{"compound": "amorphous indium gallium zinc oxide with an atomic ratio of In:Ga:Zn = 10:1:1", "system": "In atom (neighbours O at 2.15, 2.17, 2.17, 2.19, 2.20 and 2.26 Å; nearest metal Ga at 3.02 Å; 5.28 Å from the defect) at an O vacancy (charge +1; the missing O was bonded to 3 In; nearest metals In at 1.7 Å, In at 2.1 Å, In at 2.7 Å, In at 3.0 Å and In at 3.5 Å)", "method": "LAK on r2SCAN geometries", "remark": "a learned potential made the glass; the structure isn't a minimum in HSE06; this form is never the stable one in HSE06", "net s spin on the atom (in its PAW sphere) [electrons]": 0.001, "net p spin on the atom (in its PAW sphere) [electrons]": 0.002, "net d spin on the atom (in its PAW sphere) [electrons]": 0.001}
{"compound": "a-InGaZnO4 (low density, 4.75 g/cc)", "system": "O atom (bonded to 2 In and 2 Zn; to 1 In and 2 Zn without the defect; 3.63 Å from the defect) at an O vacancy (charge 0; the missing O was bonded to 3 In; nearest metals In at 1.9 Å, In at 2.1 Å, In at 2.4 Å, Ga at 3.3 Å and Ga at 3.6 Å)", "method": "DFT-r2SCAN", "remark": "not checked against measurements; a learned potential made the glass; with the core hole its sign may differ", "initial-state O 1s binding-energy shift (relative to its element's mean in the defect-free film) [eV]": 0.07, "initial-state O 1s binding-energy shift (relative to the same atom without the defect) [eV]": 0.40}
{"compound": "α-quartz silica", "system": "N_i defect, charge -2, spin 1/2, about C1 symmetry", "method": "r2SCAN on HSE06 geometries", "remark": "this charge is never the stable one", "net spin on all the N atoms [electrons]": 0.70, "net spin on all the O atoms [electrons]": 0.30, "net spin on all the Si atoms [electrons]": -0.01}
{"compound": "polar o-Hf0.5Zr0.5O2 with 6.25% of the cations replaced by Ce", "system": "(111) film at +3% biaxial strain, one quasi-random Hf15Zr15Ce2O64 cell, single domain, axis 1 the long one and 3 along the polarization as counted from fluorite", "method": "DFT-r2SCAN", "remark": "not checked against measurements", "elastic constant C44 [GPa]": 73, "elastic constant C55 [GPa]": 16, "elastic constant C66 [GPa]": 78}
{"compound": "Cd-substituted GaAs (F-43m, 1.56% Cd occupancy on the Ga site, 3.4×10²⁰ cm⁻³)", "system": "periodic array of neutral dopants, at the undoped r2SCAN lattice, no spin-orbit coupling", "method": "TASK on r2SCAN geometries", "remark": "not checked against measurements", "shift on doping of the lowest level into which the valence band edge splits [eV]": -0.432, "spectral weight of the lowest level into which the valence band edge splits [%]": 8, "shift on doping of the second-lowest level into which the valence band edge splits [eV]": 0.080, "spectral weight of the second-lowest level into which the valence band edge splits [%]": 91}
{"compound": "tetragonal titanium aluminide (TiAl)", "space_group": "No. 123", "system": "slip by 1/2[1-10] on the (111) plane, under 2% tensile biaxial strain in the plane", "method": "PBEsol on r2SCAN geometries", "remark": "not checked against measurements; the true top may lie between two points", "unstable stacking fault energy (also relaxed sideways) [mJ/m²]": 486}
{"compound": "Si(111), with one H on each top Si atom", "system": "etch step (*Si)3Si• + CHF3(g) → (*Si)3SiF + CHF2(g) (the dangling bond taking F from CHF3), 1.15 nm² cell", "method": "HSE06-D3(BJ)//r2SCAN+rVV10 with a ωB97M-V cluster correction", "remark": "not checked against measurements", "adsorption energy before reaction (negative if bound) [eV]": -0.13, "reaction energy (from the separated reactants to the separated products) [eV]": -0.31, "reaction energy (from the separated reactants to the adsorbed products, before desorption) [eV]": -0.44, "desorption energy of the gaseous product [eV]": 0.13}
{"compound": "orthorhombic hafnium oxide (HfO2)", "space_group": "No. 29", "system": "H_i defect, with the pure elements as reservoirs", "method": "rev-vdW-DF2 with HSE06 band edges", "remark": "a lower state may be missing; not checked against measurements", "formation energy with Fermi level in mid gap [eV]": 0.60, "most stable charge with Fermi level in mid gap [e]": 1}
{"compound": "β-Si3N4(0001) surface terminated with 6.0 OH nm⁻² and 6.0 NH nm⁻²", "system": "reaction O-H* + Ru(tmm)(CO)3 → O-Ru(CO)3(tmm·H)* (Ru(tmm)(CO)3 = tricarbonyl(trimethylenemethane)ruthenium) at a full inhibitor layer of bis(dimethylamino)dimethylsilane (bound by SiMe2(NMe2)2 + H* → SiC4H12N* + C2H7N; 2.0 per nm²), 1.50 nm² cell, gas at 10 Pa", "method": "transition-state theory on rev-vdW-DF2//r2SCAN+rVV10", "remark": "not checked against measurements; a structure isn't fully relaxed; from a constrained structure, not a true saddle; the final products' energy is unknown; the slab has a lower form; with estimated vibrations", "log10 of the net rate per site in s⁻¹, ignoring competing reactions (150 °C)": -46.8, "log10 of the net rate per site in s⁻¹, ignoring competing reactions (250 °C)": -38.0, "log10 of the net rate per site in s⁻¹, ignoring competing reactions (350 °C)": -32.0}
{"compound": "monoclinic Zr2Cu", "space_group": "No. 12", "system": "r2SCAN structure, axes b < c < a", "method": "DFT-r2SCAN", "product ρλ of resistivity and mean free path (constant mean free path, from the conductivity's mean over directions) [×10⁻¹⁶ Ω m²]": 15.6}
{"compound": "the reaction Ru(cymene)(tmm)* + O* → Ru(CH2C(CH)CH2)(cymene)* + OH* on Ru(0001)", "system": "cymene: p-cymene, tmm: trimethylenemethane", "method": "rev-vdW-DF2", "remark": "this method missed its lab check", "activation barrier from the separately adsorbed reactants [eV]": 1.25}
{"compound": "amorphous In2O3", "system": "In atom (bonded to 5 O; 3.48 Å from the defect) at an O vacancy (charge +2; the missing O was bonded to 3 In; nearest metals In at 2.1 Å, In at 2.1 Å, In at 2.3 Å, In at 3.5 Å and In at 3.6 Å)", "method": "HSE06 on r2SCAN geometries", "remark": "such values missed their lab check, which had only other elements; a learned potential made the glass; includes a lasting rearrangement of the glass", "quadrupole coupling C_Q of ¹¹⁵In [MHz]": 324}
{"compound": "baddeleyite (zirconia)", "system": "As_Zr defect, charge -2, spin 1/2, about C1 symmetry, nucleus: As with 2 O at 1.84 to 1.85 Å, part of the defect and with the most spin", "method": "DD-PBE0 on HSE06 geometries", "remark": "this charge is never the stable one; the isotropic part lacks core polarization", "isotropic ⁷⁵As hyperfine coupling a [MHz]": -138, "axial ⁷⁵As hyperfine coupling b (A∥ = a + 2b) [MHz]": 278}
{"compound": "initially adsorbate-free Cu(111) slab with Br added at an areal density of 4.6 nm⁻²", "system": "recoil ejection of Br from the surface, kick along the outward normal to the Br atom, which has 3 Br-Cu bonds to the surface and lies 0.01 Å below the highest atom, 0.66 nm² cell at 0 K, one trajectory after a recoil of 3.613 eV", "method": "r2SCAN molecular dynamics", "greatest force pulling the Br back [eV/Å]": 1.75, "rise of the Br at the greatest force [Å]": 0.68, "angle of its flight from the normal (as the Br comes clear) [degrees]": 1, "kinetic energy of its lateral motion (as the Br comes clear) [eV]": 0.00, "kinetic energy of the slab (as the Br comes clear) [eV]": 0.11, "largest displacement in the slab (as the Br comes clear) [Å]": 0.20}
{"compound": "cubic Pt7Cu", "space_group": "No. 225", "system": "r2SCAN structure", "method": "DFT-r2SCAN", "ballistic conductance per area (across the (001) plane) [×10¹⁵ S/m²]": 1.49, "ballistic conductance per area (across the (110) plane) [×10¹⁵ S/m²]": 1.48, "ballistic conductance per area (across the (111) plane) [×10¹⁵ S/m²]": 1.40}
{"compound": "W (110), bare", "system": "(cyclopentadienyl)tris(dimethylamido)hafnium adsorbed on a full inhibitor layer of ethanethiol (bound by EtSH → C2H5S* + ½ H2; 6.1 per nm²), 1.48 nm² cell, gas at 10 Pa", "method": "transition-state theory on rev-vdW-DF2//r2SCAN+rVV10", "remark": "not checked against measurements; with estimated vibrations", "log10 of the equilibrium fractional coverage by the intact molecule, ignoring reactions (250 °C)": -13.0}
{"compound": "gas-phase reaction GaEt3(OH2) → GaEt3 + H2O", "method": "CCSD(T)//PBE0-D3(BJ)", "bond dissociation enthalpy at 298 K [kJ/mol]": 37.5}
{"compound": "organosilicate glass (SiCOH) with CH3/Si = 1/3 (Si30C10O55H30 model)", "system": "one N2 molecule, at one cell's bottleneck, centred 0.53 Å from the nearest atom of the undisturbed glass, closest contact N to H 2.46 Å", "method": "rev-vdW-DF2 on r2SCAN+rVV10 geometries", "remark": "not checked against measurements; the glass is a bond-switching model", "barrier to permeation (highest point of the easiest path through the glass, relative to the free gas) [eV]": 0.60, "barrier to diffusion (highest point of the easiest path through the glass, relative to the lowest site) [eV]": 0.86}
{"compound": "the aqueous equilibrium [MoO2(C3H2O4)(OH)(H2O)]⁻ ⇌ [MoO3(C3H2O4)(H2O)]²⁻ + H⁺", "system": "ligand, in any protonation state: malonate", "method": "r2SCAN-D4/SMD//B3LYP-D4 with no outer waters and a literature proton hydration energy", "remark": "the same calculation in ωB97M-V/SMD missed its lab check; the method's mean absolute error on like measurements is 4.0 log units", "pKa at 25 °C": 6.2}
{"compound": "tetragonal (P42/nmc) phase of HfO2 doped with Sr on 3.12% of cation sites, with 1.56% of the O sites vacant for charge compensation", "system": "clamped to the polar phase's (001) plane at -3% biaxial strain, in its own lowest orientation, one quasi-random Hf31SrO63 cell", "method": "r2SCAN+rVV10", "remark": "this method missed its lab check; the tetragonal cell is distorted, and is tetragonal only on average", "mean static permittivity (at fixed strain)": 26.2, "static permittivity normal to the film (at fixed strain, with its fourfold axis along the film's normal)": 26.5, "lowest principal static permittivity (at fixed strain)": 22.5, "middle principal static permittivity (at fixed strain)": 26.9, "highest principal static permittivity (at fixed strain)": 29.0}
{"compound": "gas-phase dissociative ionization e⁻ + GaMe(NH2)2 → Ga(NH2)2⁺ + CH3 + 2 e⁻", "method": "r2SCAN-D4//ωB97X-D3(BJ)", "remark": "not checked against measurements", "thermochemical threshold energy at 0 K [eV]": 9.82}
{"compound": "Y-doped wurtzite Al0.75Sc0.25N with Y on 4.17% of cation sites", "system": "stress-free, one quasi-random Al34Sc12Y2N48 cell", "method": "DFT-HSE06", "remark": "the same calculation in r2SCAN+rVV10 missed its lab check", "optical permittivity perpendicular to c": 4.70, "optical permittivity along c": 4.87}
{"compound": "otherwise hydrogen-covered silicon (001)-(2×1) surface", "system": "reaction BH2* + H* → BH* + H2(g) (elimination from an adsorbed fragment; the group's H leaves with the other site's H) at the two atoms of one dimer (Ge-BH2 and Ge-H), 2.36 nm² cell", "method": "ωB97M-V//r2SCAN+rVV10 with a CCSD(T) cluster correction", "remark": "not checked against measurements; other bonds change too; the initial surface has a lower form; the surface rearranged as it relaxed", "reaction energy (to the separated products) [eV]": 1.26, "reaction energy (to the adsorbed products, before desorption) [eV]": 1.23}
{"compound": "a-WO3 with 4.1 OH/nm² (W native oxide model)", "system": "reaction O-[C3H9Si]* + HfCl4 → O-HfCl3* + [C3H9Si]Cl at a full inhibitor layer of (dimethylamino)trimethylsilane (bound by SiMe3(NMe2) + H* → SiC3H9* + C2H7N; 2.7 per nm²), 1.46 nm² cell, gas at 10 Pa", "method": "transition-state theory on optB88-vdW//r2SCAN+rVV10", "remark": "not checked against measurements; from a constrained structure, not a true saddle; one patch of a glass that a learned potential made; with estimated vibrations", "log10 of the net rate per site in s⁻¹, ignoring competing reactions (150 °C)": -20.4, "log10 of the net rate per site in s⁻¹, ignoring competing reactions (250 °C)": -16.7, "log10 of the net rate per site in s⁻¹, ignoring competing reactions (350 °C)": -14.1}
{"compound": "hydroxylated MgO(111), with 13.1 bridging OH per nm²", "method": "HSE06 ΔSCF on r2SCAN+rVV10 geometries", "core-level O 1s binding energy (interior line, about 3 Å deep, from the vacuum level, calibrated to one measured line) [eV]": 532.09}
{"compound": "wet-etch reaction in which aqueous F⁻ breaks the Si-Si bond of silicon modeled as a SiHF2-SiH3 cluster", "system": "3 further explicit waters, etchant at 1 mol/L, associative path", "method": "PBE0-D3(BJ)/SMD//B3LYP-D4", "remark": "this method missed its lab check", "Gibbs energy of the reactant complex relative to the separated reactants (25 °C) [kJ/mol]": 35.1, "Gibbs energy of the first transition state relative to the separated reactants (Si-F forms, 25 °C) [kJ/mol]": 34.1, "Gibbs energy of the first intermediate relative to the separated reactants (adduct, 25 °C) [kJ/mol]": -8.3, "Gibbs energy of the second transition state relative to the separated reactants (Si-O forms, 25 °C) [kJ/mol]": 26.8, "Gibbs energy of the second intermediate relative to the separated reactants (adduct, 25 °C) [kJ/mol]": 23.7, "Gibbs energy of the third transition state relative to the separated reactants (Si-Si breaks, 25 °C) [kJ/mol]": 60.2}
{"compound": "amorphous indium gallium zinc oxide with an atomic ratio of In:Ga:Zn = 2:3:1", "system": "O atom (bonded to 2 In and 1 Ga; 3.89 Å from the defect) at interstitial H (charge -1; as H on metal; nearest metals Ga at 1.5 Å, Ga at 1.9 Å, Ga at 3.1 Å, Ga at 3.6 Å and In at 3.8 Å)", "method": "HSE06 on r2SCAN geometries", "remark": "such values missed their lab check; a learned potential made the glass; usually not the lowest form at this charge; includes a lasting rearrangement of the glass", "quadrupole coupling C_Q of ¹⁷O [MHz]": 4.24}
{"compound": "atomic O coadsorbed with Cp on Mo(110) (Cp preadsorbed at 1.7 per nm²)", "system": "1.75 nm² cell", "method": "rev-vdW-DF2", "net Bader charge on the adsorbate [e]": -1.10, "work function change on adsorption [eV]": 0.07, "highest harmonic wavenumber of the adsorbate [cm-1]": 483}
{"compound": "tetragonal Y2Cu2In", "space_group": "No. 127", "system": "r2SCAN structure", "method": "HSE06 + Boltzmann transport with a constant mean free path", "remark": "not checked against measurements", "transverse orbital magnetoresistance Δρ/ρ (averaged over three axes, with field times mean free path at 100 T nm) [%]": 3.1, "transverse orbital magnetoresistance Δρ/ρ (averaged over three axes, with field times mean free path at 1000 T nm) [%]": 45, "longitudinal orbital magnetoresistance Δρ/ρ (averaged over three axes, with field times mean free path at 100 T nm) [%]": 1.2, "longitudinal orbital magnetoresistance Δρ/ρ (averaged over three axes, with field times mean free path at 1000 T nm) [%]": 16}
{"compound": "orthorhombic SrAg2", "space_group": "No. 74", "system": "r2SCAN structure, axes a < b < c", "method": "DFT-PBEsol", "mean Fermi velocity [×10⁵ m/s]": 7.56}
{"compound": "Ti-site vacancy at the TiSi2(111) surface (C54, Si-terminated)", "system": "ideal cut, with a the shortest axis and c the longest", "method": "r2SCAN + transition-state theory with r2SCAN vibrations", "remark": "this method missed its lab check on pure metals' adatoms; a lower path may exist; uses lower magnetic states in which it wasn't relaxed; another, rearranged cut of this plane is lower", "log10 of the defect's own diffusion coefficient in cm²/s at 300 °C (across [-110])": -27.7, "log10 of the surface mass-transport diffusivity δD in cm³/s at 100 °C (across [-110], stoichiometric crystal)": -64.2, "log10 of the surface mass-transport diffusivity δD in cm³/s at 300 °C (across [-110], stoichiometric crystal)": -44.7, "log10 of the surface mass-transport diffusivity δD in cm³/s at 400 °C (across [-110], stoichiometric crystal)": -39.3}
{"compound": "aqueous [NbO(C2O4)(OH)2(H2O)]⁻ ion", "system": "octahedral, singlet, ligand bound by 2 carboxyl O; ligand, in any protonation state: oxalate", "method": "ωB97M-V/SMD//B3LYP-D4 with 12 explicit outer waters", "total intrinsic atomic orbital charge on the outer waters [e]": -0.09}